cesium silver antimonide Cs3Ag3Sb2 (space group R-3m), temperature: 600, carriers: holes, doping: 19 | derived from strained cells' stresses (r2SCAN+rVV10) | v_L 2.3 km/s
LiSrP (space group P63/mmc), temperature: 600, bands: hse06, carriers: electrons, doping: 19 | derived from strained cells' stresses (r2SCAN) | v_L 5.7 km/s
TlScSe2 (space group R-3m), temperature: 600, bands: hse06, carriers: electrons, doping: 19 | derived from strained cells' stresses (r2SCAN+rVV10) | v_L 3.7 km/s
sodium thorium antimonide Na2ThSb2 (space group P-3m1), temperature: 600, carriers: holes, doping: 19 | derived from strained cells' stresses (r2SCAN+rVV10) | v_L 3.5 km/s